Simulation summary

With PET-OMAD-S (machine-learned potential), we obtain for Ti2MoN3 (titanium molybdenum nitride) [P-3m1, trigonal] a V/N of 9 Å^3/atom.